compound & case & method & remark & initial-state O 1s binding-energy shift (relative to its element's mean in the defect-free film) [eV] & initial-state O 1s binding-energy shift (relative to the same atom without the defect) [eV] \\
\hline
a-InGaZnO$_{4}$ & O atom (bonded to 1 In, 1 Ga and 1 Zn; 2.83 Å from the defect) at an O vacancy holding one H (charge -1; as H on metal; the missing O was bonded to 2 Ga and 1 Zn; nearest metals Zn at 1.6 Å, Ga at 1.8 Å, Ga at 1.9 Å, Zn at 3.2 Å and In at 3.3 Å) & DFT (r2SCAN) & not checked against measurements; a learned potential made the glass; it may ionize in a larger cell; metals trap two of the electrons, and in HSE06 such forms are almost never as stable as charge +1; without the cell's charged background, about 0.2 eV higher per unit of positive charge; with the core hole its sign may differ & -0.24 & -0.17 \\